With PBE0-D3(BJ), we obtain for the gas-phase reaction TeH(SH) → TeH + SH a Te-S distance to the leaving ligand in the reactant of 2.378 Å, a total Wiberg-Mayer bond order to the leaving ligand of 1.01, a relaxed force constant of the bond that breaks of 209 N/m, a Bader charge on the leaving ligand in the reactant of -0.28 e and an electronic dissociation energy to unrelaxed fragments of 249 kJ/mol.
Calculations on an O atom (bonded to 1 In and 2 Ga; 2.68 Å from the defect) at interstitial H (charge -1; as a hydroxyl; nearest metals Zn at 2.3 Å, Ga at 2.3 Å, Zn at 2.6 Å, Zn at 2.7 Å and In at 2.7 Å) in amorphous mixed oxide of indium, gallium and zinc in the atomic proportions 4:2:3 with HSE06 on r2SCAN geometries (remark: such values missed their lab check; a learned potential made the glass; metals trap two of the electrons, and in HSE06 such forms are almost never as stable as charge +1) yield a quadrupole coupling C_Q of ¹⁷O of 5.13 MHz.
With r2SCAN+rVV10, we obtain for the removal of one surface atom as TiF(g) on initially bare TiN(100), after adsorbing 22.4 F per nm² (0.71 nm² cell) (remark: not checked against measurements; a rebuilt layer, which a real surface needn't reach; an upper bound; the slab may be too thin) a removal energy (at the easiest site found, with any ligands taken from the surface) of 8.35 eV.
Calculations on the gas-phase reaction TiCl3(NHiPr) → TiHCl3 + HN=CMe2 with transition-state theory on r2SCAN-D4//PBE0-D3(BJ) (remark: not checked against measurements; the saddle lies below the separated products) yield a log10 of the high-pressure rate constant in s⁻¹ (200 °C) of -6.2, a log10 of the high-pressure rate constant in s⁻¹ (300 °C) of -2.8 and a log10 of the high-pressure rate constant in s⁻¹ (400 °C) of -0.4.
With ωB97M-V/SMD//B3LYP-D4, we obtain for the aqueous GeH(GeH3)2-H + OH⁻ reaction (Ge–H scission in a cluster model of Ge) (4 further explicit waters, etchant at 1 mol/L, direct path with no adduct) (remark: this method missed its lab check; ωB97M-V's barriers for Ge and SiGe are far above those from measured etch rates) a gas-phase electronic part of the Gibbs energy barrier at 25 °C of 48.7 kJ/mol, a continuum solvation part of the Gibbs energy barrier at 25 °C of 21.5 kJ/mol, a zero-point part of the Gibbs energy barrier at 25 °C of -4.0 kJ/mol, a thermal enthalpy part of the Gibbs energy barrier at 25 °C of 0.5 kJ/mol and an entropic (-TΔS) part of the Gibbs energy barrier at 25 °C of 52.8 kJ/mol.
Calculations on one W atom on free-standing monolayer 1H-WSe2 with a vacancy of one W and three of its Se neighbours (cut from the upper face) with RPBE on r2SCAN+rVV10 geometries (remark: not checked against measurements; a trap on the path costs more to leave; from below, a trap on the path costs more to leave; leaving the opening costs more) yield a barrier to pass through the sheet from where it lands (from above) of 0.75 eV and a barrier to pass through the sheet from where it lands (from below) of 0.07 eV.
Calculations on gaseous C2F2 (name: difluoroacetylene) with binary-encounter-Bethe (BEB) theory on Hartree-Fock orbitals with an ωB97M-V threshold yield a peak total electron-impact ionization cross section of 5.23 Å².
Calculations on an O vacancy in an O-enriched stack of amorphous SiO2 between Mo(110) electrodes, 1.8 extra O per nm² (1.7 Å from the electrode's outer plane at interface 1, at a site bonded to 2 Mo + 1 Si, 8.9×10¹³ per cm²) with r2SCAN (remark: one site in one model; only metastable here) yield a number of Bader electrons that the electrode gains from the defect of 0.36 and a shortest distance across the vacancy, Mo-Mo of 2.64 Å.